First-principles data

| compound | symmetry | case | method | remark | density of states within about 0.4 eV of the Fermi level [states/eV per atom] |
|---|---|---|---|---|---|
| niobium cobalt telluride (NbCoTe₂) | Cmce, No. 64 | - | r²SCAN | - | 0.814 |
| hafnium titanium nickel germanide (HfTiNi₂Ge₄) | P4mm, No. 99 | vanadium at the hafnium position, 1 of 4 replaced | PBEsol | - | 0.674 |
| MoTi₂C₂N | Imm2, No. 44 | - | r²SCAN+SOC | - | 0.357 |
| Ni₄CuIn intermetallic | F4̄3m, No. 216 | silver at the nickel position (Ag_Ni), 1 of 16 replaced | PBEsol | not the ground state; doubtful | 0.993 |